DFT results

Task: estimate the PBE result for a sheet of TaMoS2Se2 (+0.5% biaxial strain in its plane).
Answer: average DOS within approximately ±0.2 eV of the Fermi level 0.392 states/eV per atom, E_strain 0.622 meV atom⁻¹ and mean in-plane 2D stress (positive = tensile) 0.676 N/m

Q: What does PBEsol give for orthorhombic CoPtNi2 (#65)?
A: The average DOS within approximately ±0.2 eV of the Fermi level is 1.385 states/eV per atom, the Fermi velocity averaged over the Fermi surface is 2.499 10⁵ m/s, the spin polarization around the Fermi energy is -68.82 % and the maximum spin magnetic moment on a single atom is 1.841 μ_B.

Q: What does PBEsol give for cubic CoAu3 (#221) (remark: not the ground state)?
A: The average DOS within approximately ±0.2 eV of the Fermi level is 1.584 states/eV per atom, the Fermi velocity averaged over the Fermi surface is 1.914 10⁵ m/s, the spin polarization around the Fermi energy is -80.70 % and the maximum spin magnetic moment on a single atom is 1.746 μ_B.

Task: estimate the r²SCAN result for GaAl4 (I4/mmm) (remark: doubtful).
Answer: average DOS within approximately ±0.2 eV of the Fermi level 0.370 states/eV per atom